transition-state theory on r2SCAN+rVV10 gives the reaction Si-N + H2S → Si-SH + H-N of one molecule with one Si-N bond in amorphous Si3N4 (at one 1.81 Å bond picked as typical, with the attacked Si bonded to 4 N, and the leaving N to 3 Si at angles of 114° and 125° to the bond) (remark: not checked against measurements; a learned potential made the glass; other bonds change too; may be several orders of magnitude too high; the highest of 2 saddles; a higher saddle may lie on the way; no tunnelling or back reaction) a log10 per-bond rate (s⁻¹, equilibrated with 1 bar of gas, 25 °C) of -81.7.

transition-state theory on r2SCAN+rVV10 gives the reaction Si-H + H2 → Si-H + H2 of one molecule with one Si-H bond in amorphous H12Si108 (a-Si:H, 10 at.% H) (at one 1.5 Å bond picked for a low product, with the attacked Si bonded to 1 H and 3 Si, and the leaving H to 1 Si) (remark: not checked against measurements; a learned potential made the glass; other bonds change too; some cells of the glass have a lower form; counted from a lower form of the glass; no tunnelling or back reaction) a log10 per-bond rate (s⁻¹, equilibrated with 1 bar of gas, 400 °C) of -11.1 and a log10 per-bond rate (s⁻¹, equilibrated with 1 bar of gas, 900 °C) of -3.3.

transition-state theory on r2SCAN+rVV10 gives the reaction Ti-O + H2O → Ti-OH + H-O of one molecule with one Ti-O bond in TiO2 in the amorphous state (representative scissile bond of 1.77 Å, attacked Ti center 6-fold coordinated by O, departing O 2-fold by Ti with a bond angle of 155°) (remark: not checked against measurements; a learned potential made the glass; other bonds change too; may be several orders of magnitude too high; the search is unsure in glasses with a metal; rough, as the saddle's unstable mode wasn't resolved; the attacked bond doesn't fully break; no tunnelling or back reaction) a log10 per-bond rate (s⁻¹, equilibrated with 1 bar of gas, 25 °C) of -13.2.

transition-state theory on r2SCAN+rVV10 gives the reaction Ge-S + H2O → Ge-OH + H-S of one molecule with one Ge-S bond in amorphous GeS2 (at one 2.23 Å bond picked as typical, with the attacked Ge bonded to 4 S, and the leaving S to 2 Ge at an angle of 109° to the bond) (remark: not checked against measurements; a learned potential made the glass; other bonds change too; rough, as the saddle's unstable mode wasn't resolved; no tunnelling or back reaction) a log10 per-bond rate (s⁻¹, equilibrated with 1 bar of gas, 400 °C) of -1.3 and a log10 per-bond rate (s⁻¹, equilibrated with 1 bar of gas, 900 °C) of 1.3.

transition-state theory on r2SCAN+rVV10 predicts that the reaction Si-O + HF → Si-F + H-O of one molecule with one Si-O bond in MgSiO3 in the amorphous state (one representative site: d(Si–O) = 1.61 Å, attacked Si neighbors 4 O, leaving O neighbors 2 Si + 1 Mg, ∠Si–O–X = 126°, 130° from this bond) (remark: not checked against measurements; a learned potential made the glass; other bonds change too; the search is unsure in glasses with a metal; the attacked bond doesn't fully break; a higher saddle may lie on the way; no tunnelling or back reaction) has a log10 per-bond rate (s⁻¹, equilibrated with 1 bar of gas, 400 °C) of -4.3 and a log10 per-bond rate (s⁻¹, equilibrated with 1 bar of gas, 900 °C) of -0.1.

transition-state theory on r2SCAN+rVV10 predicts that the reaction Hf-N + NH3 → Hf-NH2 + H-N of one molecule with one Hf-N bond in Hf2Si2O5N2 in the amorphous state (one bond chosen as representative, 2.33 Å long, coordination 6 O + 1 N at the attacked Hf and 1 Si + 3 Hf at the leaving N, angles to the bond at that N 90°, 101°, 114°) (remark: not checked against measurements; a learned potential made the glass; other bonds change too; the search is unsure in glasses with a metal; includes a lasting rearrangement of the glass; no tunnelling or back reaction) has a log10 per-bond rate (s⁻¹, equilibrated with 1 bar of gas, 400 °C) of -9.6 and a log10 per-bond rate (s⁻¹, equilibrated with 1 bar of gas, 900 °C) of -3.6.

transition-state theory on r2SCAN+rVV10 predicts that the reaction B-N + NH3 → B-NH2 + H-N of one molecule with one B-N bond in a-BN (sp²) (local geometry of one site picked for low-energy transition and final states: 1.51 Å bond from the attacked B (3 N ligands) to the leaving N (bound to 3 B, angles to the bond 105° and 135°)) (remark: not checked against measurements; the glass is a bond-switching model; the highest of 2 saddles; no tunnelling or back reaction) has a log10 per-bond rate (s⁻¹, equilibrated with 1 bar of gas, 400 °C) of 8.6 and a log10 per-bond rate (s⁻¹, equilibrated with 1 bar of gas, 900 °C) of 7.0.

transition-state theory on r2SCAN+rVV10 gives the reaction Si-O + H2O → Si-OH + H-O of one molecule with one Si-O bond in amorphous HfSiO4 (at one 1.65 Å bond picked for a low transition state, with the attacked Si bonded to 4 O, and the leaving O to 1 Si and 2 Hf at angles of 102° and 127° to the bond) (remark: not checked against measurements; a learned potential made the glass; other bonds change too; may be several orders of magnitude too high; the search is unsure in glasses with a metal; the highest of 2 saddles; rough, as the saddle's unstable mode wasn't resolved; the attacked bond doesn't fully break; a higher saddle may lie on the way; no tunnelling or back reaction) a log10 per-bond rate (s⁻¹, equilibrated with 1 bar of gas, 25 °C) of 7.0.

transition-state theory on r2SCAN+rVV10 gives the reaction Al-O + H2 → Al-H + H-O of one molecule with one Al-O bond in Al2O3 in the amorphous state (for cleavage of one 1.72 Å bond selected for a low transition-state energy, where the attacked Al has 4 O neighbors and the departing O has 3 Al neighbors, with angles of 127° and 148° to the bond at that O) (remark: not checked against measurements; a learned potential made the glass; other bonds change too; the search is unsure in glasses with a metal; the attacked bond doesn't fully break; includes a lasting rearrangement of the glass; a higher saddle may lie on the way; no tunnelling or back reaction) a log10 per-bond rate (s⁻¹, equilibrated with 1 bar of gas, 400 °C) of -1.5 and a log10 per-bond rate (s⁻¹, equilibrated with 1 bar of gas, 900 °C) of 1.9.

transition-state theory on r2SCAN+rVV10 predicts that the reaction Si-CH3 + H2O → Si-OH + CH4 of one molecule with one Si-CH3 bond in porous organosilicate glass (SiCOH) with two methyl groups to three Si (modelled as Si27C18O45H54) (at one 1.84 Å bond picked for a low transition state, with the attacked Si bonded to 3 O and 1 C, and the leaving C to 3 H and 1 Si at angles of 110°, 111° and 111° to the bond) (remark: not checked against measurements; the glass is a bond-switching model; may be several orders of magnitude too high; includes a lasting rearrangement of the glass; no tunnelling or back reaction) has a log10 per-bond rate (s⁻¹, equilibrated with 1 bar of gas, 25 °C) of -20.6.

transition-state theory on r2SCAN+rVV10 predicts that the reaction Al-O + H2O → Al-OH + H-O of one molecule with one Al-O bond in Al2SiO5 in the amorphous state (single typical site: bond length 1.81 Å, Al under attack with 4 O neighbors, departing O with 3 Al neighbors and angles to the bond of 110° and 115°) (remark: not checked against measurements; a learned potential made the glass; other bonds change too; the search is unsure in glasses with a metal; the attacked bond doesn't fully break; no tunnelling or back reaction) has a log10 per-bond rate (s⁻¹, equilibrated with 1 bar of gas, 400 °C) of -7.8 and a log10 per-bond rate (s⁻¹, equilibrated with 1 bar of gas, 900 °C) of -2.5.

transition-state theory on r2SCAN+rVV10 gives the reaction Ta-O + H2O → Ta-OH + H-O of one molecule with one Ta-O bond in Ta2O5 in the amorphous state (for one 1.92 Å Ta–O bond selected for low product energy, attacked Ta coordinated by 6 O, leaving O by 2 Ta, Ta–O–Ta angle 143°) (remark: not checked against measurements; a learned potential made the glass; other bonds change too; may be several orders of magnitude too high; the search is unsure in glasses with a metal; the attacked bond doesn't fully break; no tunnelling or back reaction) a log10 per-bond rate (s⁻¹, equilibrated with 1 bar of gas, 25 °C) of -6.4.